According to DFT-LDA, HfN in P63/mmc, #194 (-2.25% uniaxial strain along [0001]) has a DOS within ~0.2 eV of E_F of 0.240 states/eV per atom.
According to r2SCAN+rVV10, NbMnSe5 in P21/m, #11 (remark: not the ground state) has a lattice parameter a of 9.194 Å, a length of lattice vector b of 3.534 Å, a c of 10.51 Å, a ρ_calc of 5.853 g cm⁻³, an average nearest-neighbour interatomic distance of 2.500 Å and a β angle of the conventional unit cell of 115.6 degrees.
At the PET-OMat-S (machine-learned potential) level, YHg2Ga2 in I4/mmm, #139 shows a ΔE_f of -0.19 eV atom⁻¹.
At the PET-OMAD-S (machine-learned potential) level, Ag3Ru4 in R-3m, #166 shows an incompressibility of 185 GPa.
At the GW (G₀W₀@PBEsol) level, BaTa2Se2S4 in Cm shows a calculated band gap E_g of 1.95 eV.
According to GAM, CeCuHf2N4 in Cmcm, #63 has a DOS within ~0.4 eV of E_F of 0.750 states/eV per atom, a spin polarization near the Fermi level of 82.77 % and a maximum local spin moment of 0.716 μB.
According to SevenNet-l3i5 (machine-learned potential), MgAu2CoC in P4/mmm, #123 (on the lattice of MgRh2CoC) has a C44 of 46.44 GPa, a ν_VRH of 0.410, a longitudinal wave velocity of the polycrystalline aggregate of 5.965 km s⁻¹, a transverse sound velocity v_t of the polycrystalline aggregate of 2.332 km s⁻¹ and a Debye temperature derived from elastic moduli of 337.5 K.
At the B1WC level, Ca2AgCuS2F2 in P-4m2, #115 shows a calculated minimum vertical band gap of 2.409 eV and a median ħω of optical transitions of 7.124 eV.
At the HSE06 hybrid DFT level, pyrochlore La2Sn2O7 shows a volume of 13.9 Å^3/atom.
At the evGW0@r2SCAN level, HgMg4Se2Te3 in R3m (-1.6% uniaxial strain along [11-20]) shows a calculated minimum vertical band gap of 1.784 eV.
According to GGA-PBEsol, NiNb2O6 in Cmmm (remark: not the ground state) has a ΔE_f of -2.23 eV atom⁻¹.
At the PET-MAD-S 1.6+D3(BJ) (machine-learned potential) level, Cd2HgZn2Te5 in I-4m2, #119 (remark: without LO-TO splitting) shows a maximum zone-center phonon frequency (no LO-TO splitting) of 189 1/cm.